ωB97M-V/SMD//B3LYP-D4 run on first transition state in the aqueous cleavage of the B-O bond of B(OH)2-OSi(OH)3 (a cluster model of borosilicate glass) by acid hydrolysis with H3O⁺, 2 further explicit waters, etchant at 1 mol/L, associative path; at this point: B-O forms finished: B(central)–O(leaving) Wiberg index = 0.87, q_IAO(central B) = 0.93 e, q_IAO(leaving O) = -0.89 e, Wiberg bond index (WBI) for the incipient B–O bond = 0.33
ωB97M-V/SMD//B3LYP-D4 run on the second transition state in the aqueous cleavage of the B-O bond of B(OH)2-OSi(OH)3 (a cluster model of borosilicate glass) by F⁻, 1 further explicit water, etchant at 1 mol/L, associative path; at this point: B-O breaks finished: B(central)–O(leaving) Wiberg index = 0.14, q_IAO(central B) = 1.01 e, q_IAO(leaving O) = -1.10 e